{"compound": "TiTe3", "space_group": "P21/m", "method": "LDA", "density of states within about 0.2 eV of the Fermi energy [states/eV per atom]": 0.388}
{"compound": "SrLaO₄ (strontium lanthanum oxide)", "space_group": "Cm", "system": "+2.25% biaxial strain in the (100) plane, other dimensions held", "method": "SOGGA", "remark": "doubtful: the average over energy may be far from the value at the Fermi level itself, and can even change the other way", "density of states within about 0.2 eV of the Fermi energy [states/eV per atom]": 1.107}
{"compound": "Y2RuPdZn", "space_group": "Imm2", "system": "on the lattice of Y2RuNiZn", "method": "HSEsol", "density of states within about 0.2 eV of the Fermi energy [states/eV per atom]": 0.419}
{"compound": "Heusler MnFe₂Si", "system": "-0.8% biaxial strain in the (110) plane", "method": "r2SCAN", "density of states within about 0.2 eV of the Fermi energy [states/eV per atom]": 0.843, "average vF [10⁵ m/s]": 1.579, "spin polarisation near the Fermi level [%]": 99.26, "maximum site-projected spin moment [μB]": 2.797, "strain energy Es [meV/atom]": 1.460, "mean in-plane stress σ∥ (positive = tensile) [GPa]": -3.488}
{"compound": "AuGaSSe", "space_group": "Cm", "method": "r²SCAN+D3(BJ)", "density of states within about 0.2 eV of the Fermi energy [states/eV per atom]": 0.179}
{"compound": "Pd₄Ag₃ intermetallic", "space_group": "I4/mmm", "method": "r2SCAN", "density of states within about 0.2 eV of the Fermi energy [states/eV per atom]": 0.684}
{"compound": "MgCrCl6", "space_group": "R-3", "method": "MS-PBEl", "density of states within about 0.2 eV of the Fermi energy [states/eV per atom]": 0.444, "spin polarisation near the Fermi level [%]": 98.90, "maximum site-projected spin moment [μB]": 2.433}
{"compound": "V2Cu", "space_group": "P21/m", "method": "r²SCAN+SOC", "density of states within about 0.2 eV of the Fermi energy [states/eV per atom]": 1.008}
{"compound": "VRuF₆ (vanadium ruthenium fluoride)", "space_group": "R3̄", "method": "r²SCAN+rVV10", "density of states within about 0.2 eV of the Fermi energy [states/eV per atom]": 0.253, "spin polarisation near the Fermi level [%]": 100, "maximum site-projected spin moment [μB]": 1.602}
{"compound": "Au₄ZnGe₂ (gold zinc germanide)", "space_group": "P4/mmm", "system": "on the lattice of Rh4ZnGe2", "method": "r2SCAN", "density of states within about 0.2 eV of the Fermi energy [states/eV per atom]": 0.257}
{"compound": "VTaCSe2", "space_group": "P3m1", "system": "+0.75% biaxial strain in the (11-20) plane", "method": "vdW-DF-C09", "density of states within about 0.2 eV of the Fermi energy [states/eV per atom]": 0.229, "strain energy Es [meV/atom]": 0.919, "mean in-plane stress σ∥ (positive = tensile) [GPa]": 1.232}
{"compound": "Ag3B", "space_group": "P6322", "method": "HSE06", "density of states within about 0.2 eV of the Fermi energy [states/eV per atom]": 0.124}
{"compound": "FePtMnNi5", "space_group": "P4/mmm", "method": "HSE06", "density of states within about 0.2 eV of the Fermi energy [states/eV per atom]": 0.395, "spin polarisation near the Fermi level [%]": -42.56, "maximum site-projected spin moment [μB]": 4.122}
{"compound": "SrMgGa₂Al intermetallic", "space_group": "I4̄m2", "method": "HSE06", "density of states within about 0.2 eV of the Fermi energy [states/eV per atom]": 0.223}
{"compound": "MoP", "space_group": "P-6m2", "system": "+2.25% shear strain between [11-20] and [1-100]", "method": "mBEEF", "density of states within about 0.2 eV of the Fermi energy [states/eV per atom]": 0.379, "average vF [10⁵ m/s]": 6.267, "direction-averaged ωp [eV]": 5.447, "ρ × λ (directional average) [10⁻¹⁶ Ω m²]": 11.50}
{"compound": "Mg₂Sc₂Zr intermetallic", "space_group": "I4/mmm", "method": "r2SCAN", "density of states within about 0.2 eV of the Fermi energy [states/eV per atom]": 0.782, "direction-averaged ωp [eV]": 3.358, "free-carrier plasma energy in the ab plane [eV]": 3.872, "bare c-axis plasma frequency ωp,c [eV]": 1.961, "ρ × λ (directional average) [10⁻¹⁶ Ω m²]": 17.13, "(ρλ)_ab [10⁻¹⁶ Ω m²]": 13.26}
{"compound": "CoPdAu₂In intermetallic", "space_group": "P3m1", "method": "HSE06", "remark": "not the ground state", "density of states within about 0.2 eV of the Fermi energy [states/eV per atom]": 0.366, "spin polarisation near the Fermi level [%]": -19.78, "maximum site-projected spin moment [μB]": 2.145}
{"compound": "Cu₂As (copper arsenide)", "space_group": "P4/nmm", "method": "r²SCAN+rVV10", "density of states within about 0.2 eV of the Fermi energy [states/eV per atom]": 0.337}
{"compound": "LaPdSi (lanthanum palladium silicide)", "space_group": "P6̄m2", "system": "-2.4% uniaxial strain along [1-100]", "method": "vdW-DF-cx", "remark": "doubtful: it relaxed to a cell whose proportions differ from the given one's by over 8%", "density of states within about 0.2 eV of the Fermi energy [states/eV per atom]": 0.836, "average vF [10⁵ m/s]": 3.401, "strain energy Es [meV/atom]": 2.128, "uniaxial normal stress (compression negative) [GPa]": -1.057}
{"compound": "Fe₅SiAs", "space_group": "P4/mmm", "method": "PBEsol", "density of states within about 0.2 eV of the Fermi energy [states/eV per atom]": 1.110, "spin polarisation near the Fermi level [%]": -68.07, "G_VRH [GPa]": 44.91, "VRH-averaged elastic modulus E [GPa]": 125.1, "elastic stiffness c11 [GPa]": 299.4, "elastic stiffness c12 [GPa]": 114.8}
{"compound": "CaCoRuGe₂ (calcium cobalt ruthenium germanide)", "space_group": "I4̄m2", "method": "GAM", "density of states within about 0.2 eV of the Fermi energy [states/eV per atom]": 0.596}
{"compound": "NiPt₄Al₅ intermetallic", "space_group": "P4/mmm", "method": "LDA", "density of states within about 0.2 eV of the Fermi energy [states/eV per atom]": 0.351}
{"compound": "VSb₂ (vanadium antimonide)", "space_group": "I4/mcm", "system": "-2% biaxial strain in the (110) plane", "method": "HISS", "density of states within about 0.2 eV of the Fermi energy [states/eV per atom]": 0.356, "strain energy Es [meV/atom]": 14.39, "mean in-plane stress σ∥ (positive = tensile) [GPa]": -6.247}
{"compound": "ordered In₀.₅Ga₀.₅S", "space_group": "I4/mcm", "system": "on the lattice of InAlS2", "method": "r2SCAN", "density of states within about 0.2 eV of the Fermi energy [states/eV per atom]": 0.034}